Simulation summary

| Compound | Space group | Method | Theoretical bandgap [eV] |
|---|---|---|---|
| AgSeO4 | C2/c | HSE06 | 1.95 |
| CaYRh2In4 | Amm2 | r²SCAN | 0.00 |
| CdSrF4 | I41/a | HSE06 | 6.43 |
| LiK2GeBr5 | Cmc21 | HSE06 | 3.21 |
| InRbO | C2/m | HSE06 | 1.11 |
| NiCoZr6 | I4/mmm | r²SCAN | 0.00 |
| Cu2TaTiGe4 | P4mm | r²SCAN | 0.00 |
| V4SrO10 | Cm | HSE06 | 1.52 |
| YMnSi | P4/nmm | r²SCAN | 0.00 |
| In2Sc5Y | Pbam | r²SCAN | 0.00 |
| α-PdCl2 | - | HSE06 | 2.33 |
| C16H13N3O5 | P21 | HSE06 | 3.07 |
| Ag2BiMnS4 | Pmn21 | HSE06 | 0.00 |
| Pu3UTl4S8 | R-3m | HSE06 | 0.98 |
| Sn3SrBr8 | R-3m | r2SCAN+rVV10 | 2.42 |
| RbCaCO3F | P-6m2 | r²SCAN | 4.97 |